formula	case	functional	remark	result
Ni_5/TiO2(110) (rutile, clean surface)	lowest-energy geometry found, no chemical reaction with the support	r²SCAN+rVV10	this method missed its lab check; depends on the slab's thickness	average adatom–adatom binding energy per atom of the cluster, isolated-adatom reference (positive = attractive) 0.70 eV; energy required to detach a single atom from the cluster onto the bare surface as an isolated adatom 1.28 eV; ΔE per atom relative to bulk metal 1.50 eV; per-atom atomization energy of the supported cluster, to free atoms and the bare surface 3.35 eV; E_frag (3 + 2 atoms, fragments adsorbed) 1.40 eV
a 6-atom Re cluster on bare GaAs(110)	lowest form found, unreacted with the surface	r²SCAN+rVV10	this method missed its lab check; may include a change of the surface itself; a larger cell may hold a lower, longer shape; rests on an intact structure that is metastable against reacting with the surface	average adatom–adatom binding energy per atom of the cluster, isolated-adatom reference (positive = attractive) 1.67 eV; energy required to detach a single atom from the cluster onto the bare surface as an isolated adatom 3.01 eV; ΔE per atom relative to bulk metal 2.46 eV; per-atom atomization energy of the supported cluster, to free atoms and the bare surface 5.50 eV; E_frag (4 + 2 atoms, fragments adsorbed) 3.30 eV; E_frag (3 + 3 atoms, fragments adsorbed) 2.57 eV
Nb_5/1T-HfS2 (monolayer)	lowest-energy geometry found, no chemical reaction with the support	PBEsol	the same calculation in r2SCAN+rVV10 missed its lab check	average adatom–adatom binding energy per atom of the cluster, isolated-adatom reference (positive = attractive) 0.26 eV; ΔE per atom relative to bulk metal 1.66 eV
Nb6/Al(111)	lowest-energy geometry found, no chemical reaction with the support	RPBE	the same calculation in r2SCAN+rVV10 missed its lab check; a larger cell may hold a lower, longer shape; rests on an intact structure that is metastable against reacting with the surface	average adatom–adatom binding energy per atom of the cluster, isolated-adatom reference (positive = attractive) 1.50 eV; energy required to detach a single atom from the cluster onto the bare surface as an isolated adatom 1.73 eV; ΔE per atom relative to bulk metal 1.28 eV; per-atom atomization energy of the supported cluster, to free atoms and the bare surface 5.10 eV; E_frag (3 + 3 atoms, fragments adsorbed) 0.70 eV
cluster of 3 Nb atoms on Mo(110) precovered with 0.5 ML of O at threefold sites in a (2×1) pattern	minimum-energy geometry found, adsorbate–surface reaction allowed	RPBE	the same calculation in r2SCAN+rVV10 missed its lab check; it reacts with the surface, and a lower structure may well be missing	average adatom–adatom binding energy per atom of the cluster, isolated-adatom reference (positive = attractive) 1.29 eV; ΔE per atom relative to bulk metal -0.16 eV; per-atom atomization energy of the supported cluster, to free atoms and the bare surface 6.54 eV
a 6-atom Zn cluster on bare InP(110)	lowest form found, unreacted with the surface	HSE06+D3(BJ)//r²SCAN+rVV10	the same calculation in r2SCAN+rVV10 missed its lab check; the intact adatom is only metastable; the flat form isn't level	average adatom–adatom binding energy per atom of the cluster, isolated-adatom reference (positive = attractive) 0.04 eV
a 3-atom Pt cluster on bare TiC(100)	lowest form found, unreacted with the surface	r²SCAN+rVV10	this method missed its lab check	average adatom–adatom binding energy per atom of the cluster, isolated-adatom reference (positive = attractive) 0.47 eV; energy required to detach a single atom from the cluster onto the bare surface as an isolated adatom 0.84 eV; ΔE per atom relative to bulk metal 0.79 eV; per-atom atomization energy of the supported cluster, to free atoms and the bare surface 5.32 eV
a 3-atom In cluster on bare β-Mo2N(001)	lowest form found, unreacted with the surface	r²SCAN+rVV10	this method missed its lab check; the slab's magnetism may be an artefact	average adatom–adatom binding energy per atom of the cluster, isolated-adatom reference (positive = attractive) 0.13 eV; energy required to detach a single atom from the cluster onto the bare surface as an isolated adatom 0.38 eV; per-atom atomization energy of the supported cluster, to free atoms and the bare surface 3.27 eV
Mn_2/α-cristobalite SiO2(101), F coverage 4.9 per nm²	lowest-energy geometry found, no chemical reaction with the support	PBEsol	the same calculation in r2SCAN+rVV10 missed its lab check; rests on an intact structure that is metastable against reacting with the surface	average adatom–adatom binding energy per atom of the cluster, isolated-adatom reference (positive = attractive) 0.86 eV; energy required to detach a single atom from the cluster onto the bare surface as an isolated adatom 1.72 eV; per-atom atomization energy of the supported cluster, to free atoms and the bare surface 0.92 eV
Nb_5 on Ru(0001) with 1 ML of H in fcc hollows	lowest-energy geometry found, no chemical reaction with the support	PBEsol	the same calculation in r2SCAN+rVV10 missed its lab check; a larger cell may hold a lower, longer shape; rests on an intact structure that is metastable against reacting with the surface	average adatom–adatom binding energy per atom of the cluster, isolated-adatom reference (positive = attractive) 0.21 eV; energy required to detach a single atom from the cluster onto the bare surface as an isolated adatom 0.78 eV; ΔE per atom relative to bulk metal 1.40 eV; E_frag (3 + 2 atoms, fragments adsorbed) 1.45 eV
In_4 on bare Ge(100)-p(2×2) with tilted (buckled) dimers	lowest-energy geometry found, no chemical reaction with the support	PBEsol	the same calculation in r2SCAN+rVV10 missed its lab check	average adatom–adatom binding energy per atom of the cluster, isolated-adatom reference (positive = attractive) 0.27 eV; per-atom atomization energy of the supported cluster, to free atoms and the bare surface 2.85 eV; E_frag (2 + 2 atoms, fragments adsorbed) 0.12 eV
Sn_2 on single-layer WS2	lowest-energy geometry found, no chemical reaction with the support	r²SCAN+rVV10	this method missed its lab check	average adatom–adatom binding energy per atom of the cluster, isolated-adatom reference (positive = attractive) 0.82 eV; energy required to detach a single atom from the cluster onto the bare surface as an isolated adatom 1.63 eV; per-atom atomization energy of the supported cluster, to free atoms and the bare surface 1.83 eV
a 4-atom Ir cluster on Si(111), with one CH3 on each top Si atom	lowest form found, unreacted with the surface	rev-vdW-DF2	the same calculation in r2SCAN+rVV10 missed its lab check; may include a change of the surface itself; an atom lies within the surface; includes the cost of raising sunken adatoms to the surface; rests on an intact structure that is metastable against reacting with the surface	average adatom–adatom binding energy per atom of the cluster, isolated-adatom reference (positive = attractive) -1.74 eV; energy required to detach a single atom from the cluster onto the bare surface as an isolated adatom -0.08 eV
In_4 on hydroxylated m-HfO2(-111) (2.3 terminal and 2.3 bridging OH groups per nm²)	lowest-energy geometry found, no chemical reaction with the support	rev-vdW-DF2	the same calculation in r2SCAN+rVV10 missed its lab check	average adatom–adatom binding energy per atom of the cluster, isolated-adatom reference (positive = attractive) 0.30 eV; energy required to detach a single atom from the cluster onto the bare surface as an isolated adatom 0.50 eV; per-atom atomization energy of the supported cluster, to free atoms and the bare surface 1.67 eV; E_frag (2 + 2 atoms, fragments adsorbed) 0.44 eV
a 3-atom Fe cluster on bare ZrN(100)	lowest form found, unreacted with the surface	r²SCAN+rVV10	this method missed its lab check; its magnetic state differs between methods	average adatom–adatom binding energy per atom of the cluster, isolated-adatom reference (positive = attractive) 0.19 eV; energy required to detach a single atom from the cluster onto the bare surface as an isolated adatom 0.45 eV; ΔE per atom relative to bulk metal 1.57 eV; per-atom atomization energy of the supported cluster, to free atoms and the bare surface 3.31 eV
Re4/Ag(111)	lowest-energy geometry found, no chemical reaction with the support	r²SCAN+rVV10	this method missed its lab check	average adatom–adatom binding energy per atom of the cluster, isolated-adatom reference (positive = attractive) 2.51 eV; energy required to detach a single atom from the cluster onto the bare surface as an isolated adatom 3.80 eV; ΔE per atom relative to bulk metal 3.23 eV; per-atom atomization energy of the supported cluster, to free atoms and the bare surface 4.73 eV; E_frag (2 + 2 atoms, fragments adsorbed) 4.70 eV